Calculated properties

| Crystal | Space group | Method | Result | expt. |
|---|---|---|---|---|
| Ru2O5 | C2/c | HSE06 | theoretical smallest direct gap 1.18 eV | - |
| Cs2AgBiF6 | Fm-3m | HSE06 | theoretical smallest direct gap 5.17 eV | - |
| Co2Si5O12 | I-4 | r2SCAN+U | theoretical smallest direct gap 3.87 eV | - |
| NiTeO4 | I41md | r2SCAN+U | theoretical smallest direct gap 0.44 eV | - |
| NaZnAs | P4/nmm | HSEsol | theoretical smallest direct gap 1.18 eV; theoretical density 4.54 g/cm³; energy above the lowest-energy combination of other phases -108 meV/atom | - |
| KTaSe3 | Cmc21 | HSE06 | theoretical smallest direct gap 0.36 eV; theoretical density 5.18 g/cm³ | - |
| BCN | P3m1 | HSE06 | theoretical smallest direct gap 6.60 eV; theoretical density 3.54 g/cm³; energy above the lowest-energy combination of other phases 140 meV/atom | BCN (hexagonal): density = 2.257 g/cm³ (powder, X-ray density, sample 1 of 3, X-ray diffraction) |
| HgBr2 | Pnma | HSE06 | theoretical smallest direct gap 3.28 eV | HgBr2 (Cmc21): band gap = 3.5 eV (end member of Hg(BrxI1-x)2) |
| Na2NiSe2 | C2/m | r2SCAN+rVV10 | theoretical smallest direct gap 0.30 eV | - |
| Rb2Ti2O5 | C2/c | r2SCAN+U | theoretical smallest direct gap 3.68 eV | - |
| CaC2-II | C2/c | HSE06 | theoretical smallest direct gap 4.03 eV | - |
| Ba(BF4)2 | C2/m | HSE06 | theoretical smallest direct gap 10.64 eV | - |